Mg4PdAl [I422, no. 97] by r²SCAN → Pd quadrupolar coupling magnitude 56.7 MHz, highest-frequency Pd NQR line 17.0 MHz, main component Vzz of the EFG tensor at Al -2.21 ×10²¹ V/m², η of the EFG at Al 0.00, Al quadrupolar coupling magnitude 7.84 MHz, highest-frequency Al NQR line 2.35 MHz
CaLa2Al [P4/mmm, no. 123] by r²SCAN → resistivity–mean free path product along the worst axis 41.6 ×10⁻¹⁶ Ω m²
potassium nitrate-IV by r²SCAN → shear modulus μ 12.9 GPa, modulus of elasticity 32.4 GPa, negative ratio of transverse to axial strain 0.26, ρ_calc 2.40 g/cm^3, bulk modulus 22.1 GPa, elastic anisotropy index Aᵁ 0.28; vs measured: shear modulus 7.17 GPa, Young's modulus 18.9 GPa, Poisson's ratio 0.32, density 2.1 g/cm³ (specific gravity)
La2ScPt3Si4 [P-4m2, no. 115] by r²SCAN → volume-specific absorption cross-section σ_abs/V of a small sphere in H₂O (400–700 nm) 17 μm²/μm³, volume-specific absorption cross-section σ_abs/V of a small sphere in H₂O (700–1350 nm) 6.9 μm²/μm³
Li3MnSbO6 [C2, no. 5] by r2SCAN+U → minimum Mn–O interatomic distance 1.89 Å, minimum Sb–O interatomic distance 1.98 Å, minimum Li–O interatomic distance 2.00 Å
C26H20B2Br2N4O4 [P-1, no. 2] by r2SCAN+rVV10 → mean Bader atomic volume of carbon 10.5 Å^3, mean Bader atomic volume of hydrogen 5.4 Å^3, mean Bader atomic volume of boron 2.0 Å^3, mean Bader atomic volume of oxygen 18.9 Å^3, mean Bader atomic volume of nitrogen 14.7 Å^3, mean Bader atomic volume of bromine 36.0 Å^3
WMnPd6 [P4/mmm, no. 123] by r²SCAN → closest Pd–Pd contact distance 2.72 Å, minimum W–Pd interatomic distance 2.72 Å, minimum Mn–Pd interatomic distance 2.76 Å
CH6N6O [P21/c, no. 14] by r2SCAN+rVV10 → mh* (∥ b) 4.8 m₀, effective hole mass along the crystallographic c axis 7.5 m₀
Na5TeO6 [C2/m, no. 12] by r²SCAN → calculated band-gap energy (incl. SOC) 0.00 eV
CoVO4 [C2/m, no. 12] by r2SCAN+U → shear modulus μ 91.4 GPa, modulus of elasticity 236 GPa, negative ratio of transverse to axial strain 0.29, ρ_calc 4.54 g/cm^3, bulk modulus 183 GPa, elastic anisotropy index Aᵁ 0.63
CuNiCrO4 [Imma, no. 74] by r2SCAN+U → average Cu Bader charge 1.18 e, average Ni Bader charge 1.39 e, average Cr Bader charge 1.95 e, average O Bader charge -1.13 e
YSc2IrO8 [Cmmm, no. 65] by r²SCAN → largest on-site spin moment (sphere-integrated) 0.76 μB
Ag4Au3Ga2 [C2/m] by r²SCAN → Ga 4p electron count per atom (filled states) 2.5, gallium 4p band centre (filled states only, Fermi level at zero) -3.93 eV
VO(SeO4) [C2/c] by r²SCAN → single-crystal elastic constant C46 -9.3 GPa
AgCrTiS4 [Cm, no. 8] by r²SCAN → shear modulus μ 21.5 GPa, modulus of elasticity 57.7 GPa, negative ratio of transverse to axial strain 0.34, ρ_calc 4.21 g/cm^3, bulk modulus 57.4 GPa, elastic anisotropy index Aᵁ 4.9
KPaVO5 [C2/c, no. 15] by r²SCAN → mean Bader atomic volume of potassium 19.5 Å^3, mean Bader atomic volume of protactinium 16.1 Å^3, mean Bader atomic volume of vanadium 8.7 Å^3, mean Bader atomic volume of oxygen 17.5 Å^3
KAuThSe3 [Cmcm, no. 63] by r²SCAN → r2SCAN-calculated gap in the absence of spin-orbit effects 1.96 eV
Y4PdZn [F-43m, no. 216] by r²SCAN → Y 4d electron count per atom (filled states) 2.1, yttrium 4d band centre (filled states only, Fermi level at zero) -1.36 eV, Pd 4d electron count per atom (filled states) 9.2, palladium 4d band centre (filled states only, Fermi level at zero) -3.74 eV, Zn 3d electron count per atom (filled states) 9.9, zinc 3d band centre (filled states only, Fermi level at zero) -6.89 eV
RaSi7P10 [P1, no. 1] by r2SCAN + spin-orbit coupling → valence-band spin splitting Δv 2 meV, valence-band linear Rashba/Dresselhaus spin-splitting coefficient 0.08 eV Å, spin splitting of the conduction band 0.00 meV
Cs4PuF10 [I4/m, no. 87] by r²SCAN → minimum Pu–F interatomic distance 2.15 Å, minimum Cs–F interatomic distance 2.90 Å
La2PN4 [Pnma, no. 62] by r²SCAN → volume 14.1 Å^3/atom
Cs2Li2SrF7 [C2/m, no. 12] by HSE → max abs(m) in F atomic spheres 0.44 μB
Cs3Mn4P12O36 [Cm, no. 8] by HSE → calculated band gap 1.52 eV
AgHgF4 [I4/mcm, no. 140] by r²SCAN → E_f -1.48 eV/atom